{"formula": "CaY2O4", "sg": "Fd-3m", "xc": "BEEF-vdW", "formation energy from the elements [eV per atom]": -3.47}
{"formula": "Au3In", "sg": "No. 221", "xc": "DFT-LDA", "formation energy from the elements [eV per atom]": -0.12}
{"formula": "TaS", "sg": "No. 194", "xc": "DFT (r2SCAN)", "formation energy from the elements [eV per atom]": -0.81}
{"formula": "CdV4GaC2", "sg": "P-6m2", "xc": "hybrid DFT (HSE06)", "formation energy from the elements [eV per atom]": -0.52}
{"formula": "CdTiTeO6", "sg": "P312", "xc": "DFT (r2SCAN)", "formation energy from the elements [eV per atom]": -1.92}
{"formula": "HfRh2Cu", "sg": "No. 225", "xc": "DFT (PBEsol)", "formation energy from the elements [eV per atom]": -0.57}
{"formula": "Cd2Mg2SSe3", "sg": "No. 156", "xc": "SevenNet-0 (machine-learned potential)", "formation energy from the elements [eV per atom]": -0.95}
{"formula": "Al2S2BrI", "sg": "Pmm2", "xc": "r2SCAN+D4", "formation energy from the elements [eV per atom]": -1.25}
{"formula": "Rh3Al", "sg": "No. 127", "xc": "vdW-DF3-opt2", "formation energy from the elements [eV per atom]": -0.47}
{"formula": "WMnRuAl", "sg": "No. 216", "xc": "DFT (PBEsol)", "formation energy from the elements [eV per atom]": -0.31}
{"formula": "BaCa3Zn4Ge4", "sg": "No. 12", "xc": "hybrid DFT (HSE06)", "formation energy from the elements [eV per atom]": -0.54}
{"formula": "Ru3WO8", "sg": "No. 71", "xc": "r2SCAN+D3(BJ)-ATM", "formation energy from the elements [eV per atom]": -1.48}
{"formula": "NaLa2TaS3O3", "sg": "No. 7", "xc": "BEEF-vdW", "remark": "doubtful: it includes the strain energy of another functional's geometry", "formation energy from the elements [eV per atom]": -2.41}
{"formula": "Mg3HgTe4", "sg": "Cmmm", "xc": "SevenNet-l3i5 (machine-learned potential)", "formation energy from the elements [eV per atom]": -0.58}
{"formula": "BiTaSe4", "sg": "No. 88", "xc": "MACE-MPA-0 (machine-learned potential)", "formation energy from the elements [eV per atom]": -0.35}
{"formula": "Hf3Pd2Zn", "sg": "P4mm", "xc": "r2SCAN+D3(BJ)", "formation energy from the elements [eV per atom]": -0.51}
{"formula": "CdHg5Te6", "sg": "No. 157", "xc": "DFT (PBEsol)", "formation energy from the elements [eV per atom]": -0.18}
{"formula": "K4Li4Te3Se", "sg": "No. 6", "xc": "DFT (PBEsol)", "formation energy from the elements [eV per atom]": -1.07}
{"formula": "OsPdP", "sg": "No. 216", "xc": "hybrid DFT (HSE06)", "formation energy from the elements [eV per atom]": -0.29}
{"formula": "Ti2Ir2RhPt3", "sg": "No. 69", "xc": "PET-MAD-S 1.6 (machine-learned potential)", "formation energy from the elements [eV per atom]": -0.84}
{"formula": "In3Al4P4As3", "sg": "No. 160", "xc": "hybrid DFT (HSE06)", "formation energy from the elements [eV per atom]": -0.50}
{"formula": "Ag3In2", "sg": "No. 164", "xc": "DFT (r2SCAN)", "formation energy from the elements [eV per atom]": -0.03}
{"formula": "ScZrRuRh", "sg": "No. 99", "xc": "vdW-DF3-opt2", "formation energy from the elements [eV per atom]": -0.83}
{"formula": "Sc2TiNbGe2", "sg": "No. 115", "xc": "DFT (r2SCAN)", "formation energy from the elements [eV per atom]": -0.78}
{"formula": "ordered MgSe0.2Te0.8", "sg": "No. 119", "xc": "r2SCAN+D3(BJ)", "formation energy from the elements [eV per atom]": -1.11}
{"formula": "LaNiGa3", "sg": "I4mm", "xc": "hybrid DFT (HSE06)", "formation energy from the elements [eV per atom]": -0.69}
{"formula": "SnC5Si2", "sg": "I-4", "xc": "DFT (PBEsol)", "formation energy from the elements [eV per atom]": 0.48}
{"formula": "Ti2VSi2", "sg": "P4/mbm", "xc": "AM05", "formation energy from the elements [eV per atom]": -0.80}
{"formula": "BaAu3In", "sg": "No. 107", "xc": "DFT (r2SCAN)", "formation energy from the elements [eV per atom]": -0.59}
{"formula": "NbTiPd2Cu2Al2", "sg": "No. 115", "xc": "DFT (r2SCAN)", "formation energy from the elements [eV per atom]": -0.46}
{"formula": "Y3AgAu2Cu3In3", "sg": "Imm2", "xc": "DFT (PBEsol)", "formation energy from the elements [eV per atom]": -0.48}
{"formula": "MgZrAg", "sg": "No. 129", "xc": "hybrid DFT (HSE06)", "remark": "doubtful: it includes the strain energy of another functional's geometry", "formation energy from the elements [eV per atom]": -0.15}